First-principles data

Compound; Symmetry; Case; Method; Remark; Result
monoclinic HfO2; P21/c; interstitial Ti, charge +3, spin 1/2, about C1 symmetry, nucleus: Hf with 7 O at 2.00 to 2.29 Å, 3.17 Å from the atom with the most spin; r²SCAN on HSE06 geometries; "hardly checked against measurements for such a metal; the isotropic part lacks core polarization"; "isotropic ¹⁷⁷Hf hyperfine coupling a 10.3 MHz; axial ¹⁷⁷Hf hyperfine coupling b (A∥ = a + 2b) 0.42 MHz"
solid Sn(OCH2tBu)2; -; molecules joined by long bonds, space group P1, 2 formula units per primitive cell; r²SCAN-D4//rev-vdW-DF2; "the same calculation in rev-vdW-DF2 missed its lab check on differences between like compounds; the molecule's bonding changes as it leaves the crystal"; "static sublimation energy (no vibrations) 168.0 kJ/mol; sublimation enthalpy at 298 K 164.1 kJ/mol; D4 dispersion part of the static sublimation energy 58.2 kJ/mol"
gaseous SnMe3(NCO); -; name: (isocyanato)trimethyltin; B2GP-PLYP-D3(BJ)//ωB97X-D3(BJ); not checked against measurements; "vertical ionization energy 9.96 eV; adiabatic ionization energy 9.12 eV; adiabatic electron affinity 0.12 eV; anion vertical detachment energy 1.99 eV"
amorphous ternary oxide containing indium and gallium in a mole ratio of 1 to 2; -; "In atom (neighbours O at 2.12, 2.16, 2.17, 2.20, 2.21 and 2.23 Å; nearest metal Ga at 2.91 Å; 4.23 Å from the defect) at an O vacancy (charge +1; the missing O was bonded to 1 In and 2 Ga; nearest metals Ga at 1.8 Å, Ga at 2.0 Å, In at 2.3 Å, In at 3.3 Å and Ga at 3.5 Å)"; HSE06 on r²SCAN geometries; "not checked against measurements; a learned potential made the glass; it may ionize in a larger cell; this method's Ga and In couplings were 30 to 70% too small in two measured radicals; the isotropic part lacks core polarization; this form is never the stable one in HSE06"; "isotropic ¹¹⁵In hyperfine coupling 136 MHz; principal ¹¹⁵In hyperfine value (smallest in size) 134 MHz; principal ¹¹⁵In hyperfine value (middle in size) 134 MHz; principal ¹¹⁵In hyperfine value (largest in size) 140 MHz"
fluorinated rutile SnO2(110), with 9.3 F per nm²; -; reaction Sn* + F* + Al(CH3)3(g) → Sn(CH3)* + AlF(CH3)2(g) at a top Sn atom (originally bonded to 5 O and 1 F), 1.29 nm² cell; RPBE//r²SCAN+rVV10; "not checked against measurements; a state may be metastable; sensitive to the slab's thickness"; reaction energy of the ligand's uptake -1.45 eV
a-SiBCN (8 at.% H, Si28B24N54C8H10 supercell); -; reaction Si-N + H2 → Si-H + H-N of one molecule with one Si-N bond, search over bonds of this kind, lowest result; r²SCAN on r²SCAN+rVV10 geometries; "barely checked against measurements; the glass is a bond-switching model; this glass's gap and easiest reactions may be those of defects; probably about 0.2 eV too low, to judge by coupled cluster on molecules; the molecule may have easier ways to react"; transition-state energy (relative to the free gas and the empty glass) 0.90 eV
a-InGaZnO (In:Ga:Zn = 1:1:2); -; "In atom (with a share of the trapped electrons; neighbours O at 2.13, 2.13 and 2.26 Å; nearest metal Zn at 2.71 Å; 2.75 Å from the defect) at interstitial H (charge -1; as a hydroxyl; nearest metals In at 2.5 Å, In at 2.6 Å, In at 2.8 Å, Zn at 2.8 Å and Ga at 3.0 Å)"; LAK on r²SCAN geometries; "such values missed their lab check, which had only other elements; a learned potential made the glass; metals trap two of the electrons, and in HSE06 such forms are almost never as stable as charge +1; includes a lasting rearrangement of the glass"; "quadrupole coupling C_Q of ¹¹⁵In -420 MHz; field-gradient asymmetry η 0.53"
oxygen vacancy with 2 incorporated fluorine atoms near the interface of amorphous SiO2 on amorphous InGaZnO4; -; 2.2 angstroms inside the InGaZnO4 (amorphous) from interface 2; r²SCAN; "one site in one model; not checked against measurements"; binding energy (positive if bound) relative to 2 free F atoms (charge 0 before and after) 9.55 eV
amorphous ternary oxide containing indium and zinc in a mole ratio of 1 to 3; -; "In atom (bonded to 6 O; 3.86 Å from the defect) at an O vacancy holding one H (charge +1; as H on metal; the missing O was bonded to 2 In and 2 Zn; nearest metals Zn at 1.8 Å, Zn at 2.3 Å, In at 2.5 Å, In at 2.6 Å and Zn at 2.8 Å)"; HSE06 on r²SCAN geometries; "such values missed their lab check, which had only other elements; a learned potential made the glass"; quadrupole coupling C_Q of ¹¹⁵In 85 MHz
diamond cubic silicon; No. 227; substitutional In dopant complexed with a substitutional Zn dopant (InSi–ZnSi), charge 0, spin 1/2, about Cs symmetry, nucleus: In with 3 Si at 2.52 to 2.54 Å and 1 Zn at 2.89 Å, part of the defect, 3.94 Å from the atom with the most spin; HSE; "the cell is far too small for this state; the isotropic part lacks core polarization"; "isotropic ¹¹⁵In hyperfine coupling a -68.9 MHz; axial ¹¹⁵In hyperfine coupling b (A∥ = a + 2b) 18.7 MHz"
gallium arsenide; No. 216; Bi_As at the ESF on the (111) plane, q = 0, with respect to the same defect in the bulk; r²SCAN (VASP); not checked against measurements; "site energy (1.2 Å from the fault's middle towards the cation face, in cubic stacking) -0.004 eV; site energy (2.0 Å from the fault's middle towards the anion face, in hexagonal stacking) -0.030 eV; site energy (4.5 Å from the fault's middle towards the cation face, in hexagonal stacking) -0.029 eV; site energy (5.3 Å from the fault's middle towards the anion face, in cubic stacking) -0.008 eV; site energy (8.6 Å from the fault's middle towards the anion face, in cubic stacking) 0.000 eV"
splitting of chemisorbed AlClF2 into adsorbed AlClF and a fluorine adatom on Al-terminated Al3Ti(110); -; -; harmonic transition-state theory on rev-vdW-DF2; this method missed its lab check on barriers; "log10 of the forward rate constant in s⁻¹ (200 °C) 6.3; log10 of the forward rate constant in s⁻¹ (300 °C) 7.5; log10 of the forward rate constant in s⁻¹ (400 °C) 8.3; log10 of the backward rate constant in s⁻¹ (300 °C, per site at unit coverages) 11.4; log10 of the reaction probability per collision from the gas (300 °C) 0.0"
the gas-phase dissociative electron attachment e⁻ + WF4(OH) → WF3(OH)⁻ + F; -; -; ωB97M-V//ωB97X-D3(BJ); not checked against measurements; thermochemical threshold energy at 0 K 3.23 eV
gas-phase dissociative ionization e⁻ + ZrMeCl → ZrMe + Cl⁺ + 2 e⁻; -; -; PBE0-D3(BJ)//ωB97X-D3(BJ); "not checked against measurements; a ground state's spin is unsure"; thermochemical threshold energy at 0 K 18.27 eV
reaction [Al(H2O)6]³⁺ + C5H7NO4²⁻ ⇌ [Al(C5H8NO4)(OH)(H2O)4]⁺ + H2O in aqueous solution; -; ligand, in any protonation state: L-glutamate; r²SCAN-D4/SMD//B3LYP-D4 with 12 explicit outer waters; "the same calculation in ωB97M-V/SMD missed its lab check; the method's mean absolute error on like measurements is 1.9 log units"; log10 of the binding constant at 25 °C 10.3
a-InGaZnO (In:Ga:Zn = 3:1:1); -; "O atom (bonded to 3 In and 1 Zn; 3.42 Å from the defect) at interstitial H (charge +1; as a hydroxyl; nearest metals In at 2.5 Å, Zn at 2.6 Å, In at 2.8 Å, In at 2.8 Å and Zn at 2.8 Å)"; r²SCAN; "not checked against measurements; a learned potential made the glass; includes a lasting rearrangement of the glass; without the cell's charged background, about 0.2 eV higher per unit of positive charge; with the core hole its sign may differ"; "initial-state O 1s binding-energy shift (relative to its element's mean in the defect-free film) -0.37 eV; initial-state O 1s binding-energy shift (relative to the same atom without the defect) -0.05 eV"